compound, space group, system, theory, remark, "κ_L (300 K, defect IFC perturbation only) [W/(m·K)]"
4H-SiC, P63mc, "Mn on C's site, 4H polytype, quasi-cubic (k) C site, charge +2, 3 unpaired electrons, Mn relaxed off the site, like an interstitial beside a vacancy, no free-carrier scattering, 1e20 defects/cm³, averaged over directions", r2SCAN + T-matrix and Boltzmann transport, this method missed its lab check on dopants that give free carriers; the defect's scattering is probably a little low; leaves out scattering by the defect's spin or reorientation, 169